DFT results

Sr2LuF7 in I4mm by r2SCAN meta-GGA → volume 13.8 Å³ per atom
TiCl3 in No. 167 by r2SCAN+rVV10 → density 2.92 g/cm³, energy above competing phases 58 meV/atom, cohesive energy 4.14 eV/atom [lab value: TiCl3 (phase not stated): density = 2.66 g/cm³ (298 K, printed as relative density), cohesive energy = 3.93 eV per atom (heats of formation)]
ThN2 in No. 71 by r2SCAN meta-GGA → density 9.81 g/cm³, cohesive energy 6.36 eV/atom
AlTaO4 in No. 12 by r2SCAN meta-GGA → density 6.41 g/cm³, energy above competing phases 7 meV/atom, cohesive energy 7.02 eV/atom [lab value: AlTaO4 (alumotantite, Pbcn): density = 7.47 g/cm³]
Ni3CuH2 in Cmmm by r2SCAN meta-GGA → volume 7.9 Å³ per atom
Sc2Ni2Si in No. 43 by r2SCAN meta-GGA → volume 15.4 Å³ per atom
Na2CrOsO6 in No. 148 by r2SCAN meta-GGA → density 6.03 g/cm³, energy above competing phases 55 meV/atom, cohesive energy 4.80 eV/atom, states at Fermi level 0.25 per eV per atom
Sc2HfAu4Al2 in Amm2, no spin by r2SCAN meta-GGA → bulk modulus 131 GPa